First-principles data

At the PBE level, TiHfI₈ in P2, #3 (+0.5% uniaxial deformation along [100]) shows a calculated band gap of 1.02 eV.

According to LDA, Nb₂Hf₃O₁₀ in I4/mmm, #139 ((001) in-plane biaxial strain of +2.4%) (remark: doubtful: the average over energy may be far from the value at the Fermi level itself, and can even change the other way) has a density of states within about 0.4 eV of the Fermi level of 0.520 states/eV per atom.